First-principles data

monoclinic C11H11N3O6S [Cc] was studied in r2SCAN+rVV10, where its formation enthalpy equals -0.32 eV atom⁻¹. tetragonal TlBa2PuF8 [I-4m2] was studied in r2SCAN+U, where its formation enthalpy equals -3.80 eV atom⁻¹. Within r2SCAN+rVV10, monoclinic Ba2InBiP [P21/m] is found to have a formation enthalpy of -0.94 eV atom⁻¹. monoclinic Hf2ZrNi2Pt2As4 [Pm] was studied in r²SCAN, where its formation enthalpy equals -0.85 eV atom⁻¹. Within r2SCAN+rVV10, triclinic C17H12F4O [P-1] is found to have a formation enthalpy of -0.24 eV atom⁻¹. tetragonal Cu3BS4 [I-42m] was studied in r²SCAN, where its formation enthalpy equals -0.40 eV atom⁻¹. trigonal Ca3N2 [P-3m1] was studied in r²SCAN, where its formation enthalpy equals -0.87 eV atom⁻¹. Experimentally, Ca3N2 (Ia-3) has a formation enthalpy of -105 kcal/mol (298 K). monoclinic Zr2Ti4Cu3N3 [C2/c] was studied in r²SCAN, where its formation enthalpy equals -1.07 eV atom⁻¹. Within r²SCAN, Nb5Au4Si4 [I4/m] is found to have a formation enthalpy of -0.42 eV atom⁻¹. Within r2SCAN+rVV10, tetragonal Sc5Te4 [I4/m] is found to have a formation enthalpy of -1.16 eV atom⁻¹. Within r²SCAN, cubic TiRuIrGa [F-43m] is found to have a formation enthalpy of -0.88 eV atom⁻¹. Within r²SCAN, TiNbCP [P-6m2] is found to have a formation enthalpy of -1.05 eV atom⁻¹. tetragonal TiNi3Al2 [P4/mmm] was studied in r²SCAN, where its formation enthalpy equals -0.58 eV atom⁻¹. hexagonal Sc2S [P63/mmc] was studied in r²SCAN, where its formation enthalpy equals -1.34 eV atom⁻¹. tetragonal CaB4 [P4/mbm] was studied in r²SCAN, where its formation enthalpy equals -0.47 eV atom⁻¹. Ra2CePtO6 [Fm-3m] was studied in r²SCAN, where its formation enthalpy equals -2.58 eV atom⁻¹. Within r2SCAN+rVV10, NaAcOBr2 [P4/nmm] is found to have a formation enthalpy of -2.71 eV atom⁻¹. Ti8FeSi2 [Immm] was studied in r²SCAN, where its formation enthalpy equals -0.33 eV atom⁻¹. RbBi(SeO4)2 [R-3] was studied in r²SCAN, where its formation enthalpy equals -1.10 eV atom⁻¹. orthorhombic Ca3AgGa [Cmcm] was studied in r²SCAN, where its formation enthalpy equals -0.32 eV atom⁻¹. Within r2SCAN+U, cubic Cd2Fe2O7 [Fd-3m] is found to have a formation enthalpy of -1.13 eV atom⁻¹. Within r2SCAN+U, orthorhombic Ce3ZrO7 [Cmcm] is found to have a formation enthalpy of -3.85 eV atom⁻¹. trigonal Rb2GeF6 [P-3m1] was studied in r²SCAN, where its formation enthalpy equals -3.00 eV atom⁻¹. orthorhombic CsK2LiI4 [Cmcm] was studied in r2SCAN+rVV10, where its formation enthalpy equals -1.63 eV atom⁻¹.